Calculated properties

Formula; Case; Theory; Remark; Result
gaseous Al(SiH3)3; name: tris(silyl)aluminium; binary-encounter-Bethe (BEB) theory on Hartree-Fock orbitals with an ωB97M-V threshold; not checked against measurements; "maximum total electron-impact ionization cross section 17.3 Å²; electron energy at the peak of the ionisation cross section 56 eV"
gaseous AlMeCl; name: chloro(methyl)aluminium; binary-encounter-Bethe (BEB) theory on Hartree-Fock orbitals with an ωB97M-V threshold; not checked against measurements; "maximum total electron-impact ionization cross section 9.50 Å²; electron energy at the peak of the ionisation cross section 63 eV"
gaseous AuCl(PF3); name: chloro(trifluorophosphine)gold; binary-encounter-Bethe (BEB) theory on Hartree-Fock orbitals with an ωB97M-V threshold; "not checked against measurements; Hartree-Fock's electronic state may differ from DFT's"; "maximum total electron-impact ionization cross section 13.1 Å²; electron energy at the peak of the ionisation cross section 90 eV"
gaseous Mo(EtCp)(NO); name: (ethylcyclopentadienyl)(nitrosyl)molybdenum; binary-encounter-Bethe (BEB) theory on Hartree-Fock orbitals with an ωB97M-V threshold; "not checked against measurements; its ionization threshold is unsure; Hartree-Fock's electronic state may differ from DFT's; a ground state's spin is unsure"; "maximum total electron-impact ionization cross section 23.2 Å²; electron energy at the peak of the ionisation cross section 78 eV"
gaseous ZnCl(OMe); name: chloro(methoxo)zinc; binary-encounter-Bethe (BEB) theory on Hartree-Fock orbitals with an ωB97M-V threshold; not checked against measurements; "maximum total electron-impact ionization cross section 9.99 Å²; electron energy at the peak of the ionisation cross section 83 eV"
gaseous InCl2(NSi2H6); name: dichloro(disilylamido)indium; binary-encounter-Bethe (BEB) theory on Hartree-Fock orbitals with an ωB97M-V threshold; not checked against measurements; "maximum total electron-impact ionization cross section 18.9 Å²; electron energy at the peak of the ionisation cross section 71 eV"
gaseous GeBr2I; name: dibromoiodogermyl radical; binary-encounter-Bethe (BEB) theory on Hartree-Fock orbitals with an ωB97M-V threshold; not checked against measurements; "maximum total electron-impact ionization cross section 15.9 Å²; electron energy at the peak of the ionisation cross section 58 eV"
gaseous Mo(CO)(PH3); name: carbonyl(phosphine)molybdenum; binary-encounter-Bethe (BEB) theory on Hartree-Fock orbitals with an ωB97M-V threshold; "not checked against measurements; Hartree-Fock's electronic state may differ from DFT's; a ground state's spin is unsure"; "maximum total electron-impact ionization cross section 14.3 Å²; electron energy at the peak of the ionisation cross section 68 eV"
gaseous PtH2; name: platinum dihydride; binary-encounter-Bethe (BEB) theory on Hartree-Fock orbitals with an ωB97M-V threshold; "not checked against measurements; Hartree-Fock's electronic state may differ from DFT's"; "maximum total electron-impact ionization cross section 7.43 Å²; electron energy at the peak of the ionisation cross section 72 eV"
gaseous VCp2; name: bis(cyclopentadienyl)vanadium; binary-encounter-Bethe (BEB) theory on Hartree-Fock orbitals with an ωB97M-V threshold; "not checked against measurements; Hartree-Fock's electronic state may differ from DFT's"; "maximum total electron-impact ionization cross section 25.9 Å²; electron energy at the peak of the ionisation cross section 72 eV"
gaseous Sn(OMe)4; name: tetramethoxotin; binary-encounter-Bethe (BEB) theory on Hartree-Fock orbitals with an ωB97M-V threshold; not checked against measurements; "maximum total electron-impact ionization cross section 20.3 Å²; electron energy at the peak of the ionisation cross section 84 eV"
gaseous Ru(allyl)I(CO)2; name: (allyl)dicarbonyliodoruthenium; binary-encounter-Bethe (BEB) theory on Hartree-Fock orbitals with an ωB97M-V threshold; "not checked against measurements; Hartree-Fock's electronic state may differ from DFT's"; "maximum total electron-impact ionization cross section 21.9 Å²; electron energy at the peak of the ionisation cross section 74 eV"
gaseous La(iPr-fmd); name: (N,N'-diisopropylformamidinato)lanthanum; binary-encounter-Bethe (BEB) theory on Hartree-Fock orbitals with an ωB97M-V threshold; "not checked against measurements; Hartree-Fock's electronic state may differ from DFT's; a ground state's spin is unsure"; "maximum total electron-impact ionization cross section 29.2 Å²; electron energy at the peak of the ionisation cross section 65 eV"
gaseous CdCl; name: cadmium monochloride; binary-encounter-Bethe (BEB) theory on Hartree-Fock orbitals with an ωB97M-V threshold; not checked against measurements; "maximum total electron-impact ionization cross section 7.74 Å²; electron energy at the peak of the ionisation cross section 70 eV"
gaseous SnH3(OMe); name: trihydrido(methoxo)tin; binary-encounter-Bethe (BEB) theory on Hartree-Fock orbitals with an ωB97M-V threshold; not checked against measurements; "maximum total electron-impact ionization cross section 9.24 Å²; electron energy at the peak of the ionisation cross section 72 eV"
gaseous SiF(NCO); name: fluoro(isocyanato)silicon; binary-encounter-Bethe (BEB) theory on Hartree-Fock orbitals with an ωB97M-V threshold; not checked against measurements; "maximum total electron-impact ionization cross section 7.51 Å²; electron energy at the peak of the ionisation cross section 90 eV"
gaseous InMe(SiMe3); name: methyl(trimethylsilyl)indium; binary-encounter-Bethe (BEB) theory on Hartree-Fock orbitals with an ωB97M-V threshold; not checked against measurements; "maximum total electron-impact ionization cross section 19.9 Å²; electron energy at the peak of the ionisation cross section 68 eV"
gaseous RhBr(CO)2; name: bromodicarbonylrhodium; binary-encounter-Bethe (BEB) theory on Hartree-Fock orbitals with an ωB97M-V threshold; "not checked against measurements; Hartree-Fock's electronic state may differ from DFT's"; "maximum total electron-impact ionization cross section 13.6 Å²; electron energy at the peak of the ionisation cross section 82 eV"
gaseous BH3(PMe3); name: trihydrido(trimethylphosphine)boron; binary-encounter-Bethe (BEB) theory on Hartree-Fock orbitals with an ωB97M-V threshold; not checked against measurements; "maximum total electron-impact ionization cross section 15.0 Å²; electron energy at the peak of the ionisation cross section 70 eV"
gaseous V(O)H3; name: trihydridooxovanadium; binary-encounter-Bethe (BEB) theory on Hartree-Fock orbitals with an ωB97M-V threshold; "not checked against measurements; Hartree-Fock's electronic state may differ from DFT's"; "maximum total electron-impact ionization cross section 5.98 Å²; electron energy at the peak of the ionisation cross section 82 eV"
gaseous SiCl(NCO); name: chloro(isocyanato)silicon; binary-encounter-Bethe (BEB) theory on Hartree-Fock orbitals with an ωB97M-V threshold; not checked against measurements; "maximum total electron-impact ionization cross section 9.86 Å²; electron energy at the peak of the ionisation cross section 77 eV"
gaseous Zr(MeCp)Me(OMe); name: methoxo(methyl)(methylcyclopentadienyl)zirconium; binary-encounter-Bethe (BEB) theory on Hartree-Fock orbitals with an ωB97M-V threshold; "not checked against measurements; Hartree-Fock's electronic state may differ from DFT's"; "maximum total electron-impact ionization cross section 25.6 Å²; electron energy at the peak of the ionisation cross section 74 eV"
gaseous CH2CN; name: cyanomethyl radical; binary-encounter-Bethe (BEB) theory on Hartree-Fock orbitals with an ωB97M-V threshold; -; maximum total electron-impact ionization cross section 5.40 Å²
gaseous Rh(CO)(PF3); name: carbonyl(trifluorophosphine)rhodium; binary-encounter-Bethe (BEB) theory on Hartree-Fock orbitals with an ωB97M-V threshold; "not checked against measurements; its ionization threshold is unsure; Hartree-Fock's electronic state may differ from DFT's"; "maximum total electron-impact ionization cross section 13.1 Å²; electron energy at the peak of the ionisation cross section 98 eV"
gaseous InF2(OH); name: difluoro(hydroxo)indium; binary-encounter-Bethe (BEB) theory on Hartree-Fock orbitals with an ωB97M-V threshold; not checked against measurements; "maximum total electron-impact ionization cross section 7.11 Å²; electron energy at the peak of the ionisation cross section 114 eV"
gaseous PH2Me; name: methylphosphine; binary-encounter-Bethe (BEB) theory on Hartree-Fock orbitals with an ωB97M-V threshold; not checked against measurements; "maximum total electron-impact ionization cross section 7.38 Å²; electron energy at the peak of the ionisation cross section 65 eV"
gaseous WCl5(NHMe); name: pentachloro(methylamido)tungsten; binary-encounter-Bethe (BEB) theory on Hartree-Fock orbitals with an ωB97M-V threshold; "not checked against measurements; Hartree-Fock's electronic state may differ from DFT's"; "maximum total electron-impact ionization cross section 23.6 Å²; electron energy at the peak of the ionisation cross section 74 eV"
gaseous CoCl2(OH); name: dichloro(hydroxo)cobalt; binary-encounter-Bethe (BEB) theory on Hartree-Fock orbitals with an ωB97M-V threshold; "not checked against measurements; Hartree-Fock's electronic state may differ from DFT's"; "maximum total electron-impact ionization cross section 10.0 Å²; electron energy at the peak of the ionisation cross section 80 eV"
gaseous LaCl3(NHMe2); name: trichloro(dimethylamine)lanthanum; binary-encounter-Bethe (BEB) theory on Hartree-Fock orbitals with an ωB97M-V threshold; "not checked against measurements; Hartree-Fock's electronic state may differ from DFT's"; "maximum total electron-impact ionization cross section 22.0 Å²; electron energy at the peak of the ionisation cross section 72 eV"
gaseous iPrNH2; name: isopropylamine; binary-encounter-Bethe (BEB) theory on Hartree-Fock orbitals with an ωB97M-V threshold; -; maximum total electron-impact ionization cross section 10.7 Å²
gaseous AlMe2Ph; name: dimethyl(phenyl)aluminium; binary-encounter-Bethe (BEB) theory on Hartree-Fock orbitals with an ωB97M-V threshold; not checked against measurements; "maximum total electron-impact ionization cross section 21.6 Å²; electron energy at the peak of the ionisation cross section 70 eV"
gaseous AsMe2(SMe); name: (methanethiolato)dimethylarsine; binary-encounter-Bethe (BEB) theory on Hartree-Fock orbitals with an ωB97M-V threshold; not checked against measurements; "maximum total electron-impact ionization cross section 16.7 Å²; electron energy at the peak of the ionisation cross section 66 eV"